First-principles data

* monoclinic Sn$_{3}$CuBa$_{3}$ [C2/m]: r2SCAN 5p orbital population per Sn atom (occupied states) 3.6, centre of gravity of the occupied Sn 5p states with respect to the Fermi energy -1.53 eV
* Ba3Ag2In9 [Immm]: r2SCAN shear modulus 26.1 GPa, Young modulus 64.8 GPa, Poisson ratio 0.24, ρ 6.96 g/cc, bulk modulus 41.4 GPa, universal elastic anisotropy (A$_{U}$) 0.45